Simulation summary

* BaNiZrS3 (Cmcm): r²SCAN absolute value of the nuclear quadrupole coupling constant of nickel 6.71 MHz, highest ν_NQR(Ni) 3.74 MHz, EFG tensor eigenvalue Vzz for Zr -4.11 ×10²¹ V/m², EFG asymmetry parameter η at the Zr site 0.59, absolute value of the nuclear quadrupole coupling constant of zirconium 17.5 MHz, highest ν_NQR(Zr) 4.94 MHz
* AgCuPu₂O₈ (silver copper plutonium oxide) (P1̄, No. 2): r2SCAN+U total magnetic moment per atom 0.00 μB/atom
* YTiNbO₆ (yttrium titanium niobium oxide) (P3̄1c, No. 163): r²SCAN EFG tensor eigenvalue Vzz for Y -1.25 ×10²¹ V/m², EFG asymmetry parameter η at the Y site 0.00, EFG tensor eigenvalue Vzz for Ti 0.71 ×10²¹ V/m², EFG asymmetry parameter η at the Ti site 0.00, absolute value of the nuclear quadrupole coupling constant of titanium 4.23 MHz, highest ν_NQR(Ti) 0.907 MHz
* intermetallic Ba₃Mg₄In₄ (Immm, No. 71): r²SCAN 11 component of the elastic stiffness tensor in Voigt notation 61.8 GPa, 12 component of the elastic stiffness tensor in Voigt notation 23.8 GPa, 13 component of the elastic stiffness tensor in Voigt notation 18.7 GPa, 22 component of the elastic stiffness tensor in Voigt notation 47.1 GPa, 23 component of the elastic stiffness tensor in Voigt notation 15.8 GPa, 33 component of the elastic stiffness tensor in Voigt notation 58.4 GPa
* Sr2Pd4InSn (P-3m1): r²SCAN volume-normalized absorption cross section of a small nanosphere in water (400–700 nm) 34 μm²/μm³, volume-normalized absorption cross section of a small nanosphere in water (700–1350 nm) 6.0 μm²/μm³
* intermetallic In₃SnBi (C2/m, No. 12): r2SCAN+rVV10 mean atoms-in-molecules (AIM) charge on In 0.09 e, mean atoms-in-molecules (AIM) charge on Sn -0.04 e, mean atoms-in-molecules (AIM) charge on Bi -0.24 e
* Na3PdAs3 (C2/m): r²SCAN plasma energy 2.88 eV, square root of the mean-square Fermi velocity 4.70 ×10⁵ m/s, ρλ 28.8 ×10⁻¹⁶ Ω m², lowest Drude plasma frequency 2.17 eV, plasma frequency along the direction where it is highest 3.70 eV, ρλ along the most favorable axis 18.5 ×10⁻¹⁶ Ω m²
* half-Heusler ZrRhSb: r²SCAN formation energy from the elements -1.14 eV per atom